Computed values

Al3GaAs4 in P-43m, (111)-plane biaxial strain: +4.5%, cell clamped out of plane
functional: r²SCAN
hole eff. mass (directional harmonic avg.): 0.178 m0

Pb4Sb2S5Te2 in R-3m, uniaxially strained by -1.6% along [1-100]
functional: vdW-DF-cx
remark: doubtful: the gap is so narrow that the bands may be inverted
hole eff. mass (directional harmonic avg.): 0.100 m0

WMo3Se8 in Pmm2, (010) biaxial strain, ε = +0.75%
functional: GFN1-xTB (tight binding)
remark: doubtful: it relaxed to a cell whose proportions differ from the given one's by over 8%
hole eff. mass (directional harmonic avg.): 0.936 m0
E_strain: 1.034 meV per atom
average in-plane stress (σxx + σyy)/2 (tensile > 0): 1.151 GPa

Cd5SeTe4 in R3m, (0001) biaxial strain, ε = -2.4%
functional: GGA-PBEsol
remark: doubtful: the gap is so narrow that the bands may be inverted
hole eff. mass (directional harmonic avg.): 0.112 m0